[r²SCAN+D4] rutile-type RuO₂: Ru spin moment = 0.74 μ_B
[vdW-DF-cx] nine-layer rhombohedral BaRuO₃: Ru spin moment = 0.00 μ_B
[revPBE] K2NiF4-type Sr₂RuO₄: Ru spin moment = 0.61 μ_B